Simulation summary

According to DFT (PBEsol), ordered Mg0.5Zn0.5Te0.125Se0.875 (Pm) has a volume of 25.0 Å³ per atom.
At the DFT (PBEsol) level, ordered PbS0.6Se0.2Te0.2 (Imm2) shows a volume of 27.8 Å³ per atom.
According to PET-MAD-S 1.6 (machine-learned potential), MgY3Pd2CuAl2 (Amm2) has a volume of 20.4 Å³ per atom.
At the PET-OMat-S (machine-learned potential) level, Hf4AuSiC2 (Amm2) shows a volume of 16.1 Å³ per atom.
According to DFT (PBEsol), ordered Mg0.5Cd0.5S (Pna21) has a volume of 23.6 Å³ per atom.
According to DFT (r2SCAN), YNi4GaAl2 (R-3m) has a volume of 14.3 Å³ per atom.
According to hybrid DFT (HSE06), YWN3 (C2/c) has a volume of 15.2 Å³ per atom.
According to DFT (PBEsol), Sc3Si5 (P-62m) has a volume of 16.3 Å³ per atom.
According to rev-vdW-DF2, ordered In0.5Ga0.5S0.75Se0.25 (Cm) has a volume of 25.0 Å³ per atom.
At the DFT (PBEsol) level, MoPd2 (R-3m) shows a volume of 14.7 Å³ per atom.
According to DFT (PBEsol), ZrAuZn2 (Fm-3m) has a volume of 16.1 Å³ per atom.
At the DFT (r2SCAN) level, La2CoNiO6 (R-3) shows a volume of 11.3 Å³ per atom.
At the rVV10 level, GeO (germanium monoxide) (Imm2) shows a volume of 19.8 Å³ per atom.
At the DFT (PBEsol) level, Mg3CdHf4Bi4 (Amm2) shows a volume of 23.7 Å³ per atom.
According to MACE-MPA-0 (machine-learned potential), Ta2NbO6 (P42/mnm) has a volume of 12.1 Å³ per atom.
At the DFT (PBEsol) level, InFeGa (Cmcm) shows a volume of 16.7 Å³ per atom.
At the DFT (PBEsol) level, ordered K0.5Rb0.5CdIrCl6 (C2) shows a volume of 28.4 Å³ per atom.
According to DFT (PBEsol), Pd6CoAl2 (Fmmm) has a volume of 13.9 Å³ per atom.
According to DFT (PBEsol), Zr2CrTi3 (P63/mmc) has a volume of 17.4 Å³ per atom.
According to DFT (PBEsol), MgZrCo2 (Fm-3m) has a volume of 14.1 Å³ per atom.
According to hybrid DFT (HSE06), NaLi2Sc6Nb3N12 (Fmm2) has a volume of 11.0 Å³ per atom.
According to DFT (r2SCAN), Mn4CoTe6 (R-3) (remark: doubtful) has a volume of 24.8 Å³ per atom.
According to hybrid DFT (HSE06), SrPb2Te2Se (C2) has a volume of 33.8 Å³ per atom.
At the r²SCAN+rVV10 level, ordered ZrPtS1.5Se2.5 (Pm) shows a volume of 22.5 Å³ per atom.
According to DFT (r2SCAN), ordered Ba0.5Sr0.5GaF5 (C2) has a volume of 16.5 Å³ per atom.
At the r²SCAN+SOC level, MgPb2Se3 (P-3m1) shows a volume of 26.3 Å³ per atom.
According to DFT (r2SCAN), Sc4Cu4Al4In3Sn (Immm) has a volume of 17.8 Å³ per atom.
At the DFT (PBEsol) level, SrCaRhGa (R3m) shows a volume of 29.7 Å³ per atom.
According to DFT (r2SCAN), BeZnCd8S4Te6 (Pm) has a volume of 29.2 Å³ per atom.
At the SevenNet-l3i5 (machine-learned potential) level, CrPtNi6 (Fmmm) shows a volume of 11.5 Å³ per atom.
According to hybrid DFT (HSE06), ordered Ba0.5Sr0.5Te (R-3m) has a volume of 40.5 Å³ per atom.
At the r²SCAN+SOC level, La2Pd2Au3 (C2/m) shows a volume of 21.6 Å³ per atom.